First-principles data

DFT (r2SCAN) run on hexagonal Rh₆BaGe₄ [P-6m2, #187], neutral Rh-on-Ge antisite (9-fold site), 33 atoms per supercell finished: N(E) within ~0.4 eV of EF = 0.612 states/eV per atom
PET-OMat-S (machine-learned potential) run on monoclinic Nb₈TaTi₂ [C2/m, #12] finished: atomic volume = 18.1 A^3/atom
SOGGA run on orthorhombic RuV₁₁(001) surface [Immm, #71], 6.2 Å thick finished: work function Φ = 4.84 eV
r2SCAN+rVV10 run on orthorhombic Ba₂SiO₄, Sr substitutional on Ba (7-fold site), on 1 of 8 sublattice sites finished: ΔE_sub = -0.16 eV
DFT-PBEsol run on trigonal Y₃As₂Bi [P-3m1, #164], neutral Bi-on-As antisite, 24 atoms per supercell finished: N(E) within ~0.4 eV of EF = 0.226 states/eV per atom
hybrid DFT (HSE06) run on trigonal Al₃Au₂AgSc₃ [P31c, #159] finished: formation enthalpy = -0.69 eV atom⁻¹
DFT (r2SCAN) run on hexagonal VTaB₄(11-20) surface [P6/mmm, #191], 9.1 Å thick finished: N(E) within ~0.2 eV of EF = 0.354 states/eV per atom
hybrid DFT (HSE06) run on trigonal PtCo₄Ir(10-10) surface [P-3m1, #164], 11.3 Å thick finished: computed bandgap energy = 0.00 eV
DFT (LDA) run on MnTlCs₂Cl₆, slab cut parallel to the (110) plane, around 8 Å in thickness, indices relative to the ordered structure's axes finished: N(E) within ~0.2 eV of EF = 0.396 states/eV per atom, spin polarisation in the vicinity of the Fermi level = 100 %, largest atomic spin magnetic moment = 3.643 Bohr magnetons
MACE-MPA-0 (machine-learned potential) run on monoclinic Ag₃Ni₄Co₅ [Cm, #8] finished: bulk modulus K = 145 GPa
mBEEF run on InGaAs2 [P-4m2], (100) surface, 18.7 Å film (remark: doubtful: it includes the strain energy of another functional's geometry) finished: surface energy σ = 0.57 J m-2
r2SCAN+rVV10 run on monoclinic VY₂O₅ [C2/c, #15], Nb substitutional on vanadium, on 1 of 4 sublattice sites finished: net spin magnetization integrated over the cell = 4 Bohr magnetons, largest atomic spin magnetic moment = 1.458 Bohr magnetons
PBEsol+DMFT run on B19 PtV(001) surface, 4.7 Å thick finished: maximum PM-phase persistent d-shell moment = 0.786 Bohr magnetons, largest instantaneous d-shell magnetic moment = 2.078 Bohr magnetons, quasiparticle mass renormalisation = 1.682
DFT-PBEsol run on orthorhombic Zn₄AuRh₃ [Pmmm, #47], Cd substitutional on Au, on 1 of 4 sublattice sites finished: N(E) within ~0.4 eV of EF = 0.334 states/eV per atom
DFT (LDA) run on Y2H2BrI3 [P3m1], neutral Ar interstitial, 32-atom cell finished: computed largest energy gap near the Fermi level = 2.729 eV, computed occupied-unoccupied gap = 2.729 eV
DFT (r2SCAN) run on HfZrV4 [F-43m], Na substituting for Hf, 1 in 4 finished: unit cell dimension a = 7.381 Å, average distance from the dopant site to its 16 nearest neighbors = 3.230 Å, relative change in mean atomic volume = 3.001 %
hybrid DFT (HSE06) run on RbPtO6I [P312], neutral O vacancy, 27-atom cell finished: average nearest-neighbor outward relaxation at the defect site = -0.058 Å, largest atomic shift in the host crystal = 0.152 Å
DFT (r2SCAN) run on monoclinic ScY₂LaP₄ [P2/m, #10], Si substitutional on P (next to 1 La, 2 Sc and 3 Y), on 1 of 16 sublattice sites finished: ΔE_sub = 2.79 eV
HSE12s run on trigonal HgCdS₂(11-20) surface [P3m1, #156], 4.1 Å thick finished: E_vac − E_CBM = 3.68 eV
r2SCAN+rVV10 run on Hf3Ir3Co3AlIn2 [Imm2] finished: total magnetic moment per atom = 0.25 μB per atom
BEEF-vdW run on rhombohedral RuTa₂ZrBa₄O₁₂ [R-3m, #166] (remark: doubtful: it includes the strain energy of another functional's geometry) finished: E_mix (ref. Ba₄ZrRu₃O₁₂ and Ba₄ZrTa₃O₁₂, both R-3m) = -136.3 meV per atom
DFT-PBEsol run on tetragonal ZnLaAs₂ [P4/nmm, #129] finished: bulk modulus K = 73 GPa
MACE-MPA-0 (machine-learned potential) run on Sc2TiB6 [P6/mmm], (10-10) surface, 4.6 Å film finished: surface energy σ = 2.49 J m-2
DFT (r2SCAN) run on tetragonal ZnPt₇Ca₂P₃ [I-4m2, #119], Pd substitutional on Pt (site 1 of 4), on 1 of 14 sublattice sites finished: N(E) within ~0.4 eV of EF = 0.304 states/eV per atom
TASK run on Ga₂HgSe₂, slab cut parallel to the (010) plane, approximately 9 Å in thickness, {11-20}-oriented in the parent hexagonal frame, tellurium in place of the outermost selenium finished: E_vac − E_CBM = 3.42 eV
DFT (r2SCAN) run on tetragonal V₅Se₄ [I4/m, #87] finished: N(E) within ~0.2 eV of EF = 0.701 states/eV per atom
DFT (LDA) run on cubic CeO(001) surface [Fm-3m, #225], 7.4 Å thick finished: work function Φ = 1.62 eV
DFT-PBEsol run on Ga4NP3 [Pmm2], Ge substituting for P (site 1 of 2), 1 in 12 finished: N(E) within ~0.4 eV of EF = 0.137 states/eV per atom
CHGNet 0.3.0 (machine-learned potential) run on hexagonal PuCl₃(0001) surface [P6₃/m, #176], 6.2 Å thick finished: surface energy σ = 0.19 J m-2
OFR2 run on Y3SeS2 [P-3m1], Hf substituting for Y (next to 6 S), 1 in 12 finished: N(E) within ~0.4 eV of EF = 0.500 states/eV per atom
WC run on monoclinic Al₅NAs₄(010) surface [Cm, #8], 7.7 Å thick finished: ionization potential = 5.34 eV
DFT (r2SCAN) run on tetragonal Pd₄La₂Ge₃As [P4mm, #99], neutral La vacancy (next to 8 Ge and 8 Pd), 30 atoms per supercell finished: average nearest-neighbor outward relaxation at the defect site = -0.006 Å, largest atomic shift in the host crystal = 0.037 Å